Computed values

tetragonal Ag4CuAuNb2Te8 in I-4m2, at 3 GPa by revPBE0 => computed smallest valence-to-conduction band gap at the same k-point 2.489 eV
trigonal HgO in P3_221, +1.5% biaxial strain in the (10-10) plane, other dimensions held by vdW-DF-C09 (remark: doubtful) => direction-averaged hole mass mh (harmonic mean) 1.219 m_0
orthorhombic TiZr2Ru4Ge2Si2 in Immm by HSE06 => electronic density of states near the Fermi level (within about 0.4 eV) 0.399 states/eV per atom
cubic BaSrLiRuO6 in F-43m by MACE-MPA-0 (machine-learned potential) (remark: without LO-TO splitting) => highest optical phonon frequency at Γ 683 cm⁻¹
rhombohedral Ga3AlNP3 in R3m by r2SCAN => density 3.944 g/cc, mean nearest-neighbour (NN) spacing 2.208 Å, a 3.709 Å, c 36.38 Å, P-site bond length averaged over the 4 nearest neighbours 2.319 Å
Ni7GeAs2 in I4/mmm by r2SCAN => reflectivity at 589 nm 63.19 %, real part of the complex refractive index at 589 nm 2.215, k (589 nm) 3.706, real part of the complex refractive index at 193 nm 1.625, k (193 nm) 1.843
hexagonal Cs3Cl2Br in P-6m2, +1.6% uniaxial strain along [0001] by PBEsol => lowest zone-centre optic mode frequency (negative when imaginary) 34.09 cm⁻¹, average high-frequency dielectric constant 2.578, n_avg (long-wavelength limit, mean over directions) 1.606, double refraction (ne − no) 0.039
wurtzite ZnTe, -1.6% biaxial strain in the (10-10) plane by PBEsol => conduction-band effective mass 0.12 m_0; vs measured: unstrained ZnTe (F-43m): electron mass = 0.124 m_e (conduction band edge)
tetragonal IrAl8 in I4/mmm, -2.25% biaxial strain in the (110) plane by PET-OMAD-S (machine-learned potential) => mean atomic volume 14.8 Å3/atom
monoclinic SbGa3Se4Te2 in Cm by HSE06 => computed smallest valence-to-conduction band gap at the same k-point 1.829 eV
BaSr2RuSb2O6 in P3m1, +2% biaxial strain in the (0001) plane by PBEsol => electronic density of states near the Fermi level (within about 0.4 eV) 0.388 states/eV per atom, strain energy 7.431 meV atom⁻¹, mean in-plane stress (negative in compression) 3.791 GPa
orthorhombic Mn7Ni in Pmmm by PBEsol (remark: doubtful) => electronic density of states near the Fermi level (within about 0.2 eV) 1.246 states/eV per atom, spin polarization near EF 16.35 %, largest on-site spin moment 1.595 μ_B